Computed values

When a near-interface Ga vacancy, HfO2 on (0001) GaN (1.6 Å into the GaN from interface 2, the N face, (000-1), of GaN against HfO2, at a site bonded to 4 N, Fermi level at the VBM of GaN, against α-Ga) is calculated with hybrid DFT (HSE06) (remark: one site in one model; includes a wider rearrangement of the stack; not converged with the cell's size; a hybrid's energy for a metal is a doubtful reference; not checked against measurements), the ΔHf (q = +3) is -0.73 eV, the ΔHf (q = +2) is 0.17 eV, the ΔHf (q = +1) is 1.60 eV, the ΔHf (q = 0) is 3.49 eV, the ΔHf (q = -1) is 5.85 eV and the ΔHf (q = -2) is 9.27 eV. We ran DFT (r2SCAN) on zirconium impurity at the CSL Σ9 (114)[1-10] symmetric tilt boundary in fcc copper (1.08 nm² per solute atom) (remark: only its sign was checked against measurements) and found that its free-surface minus interface segregation energy per solute atom (Rice-Wang, negative = embrittling), with the most stable site on either fracture surface is 0.24 eV and its Δ(2γ_int), solute at its most stable site on either fracture surface is 0.04 J/m^2.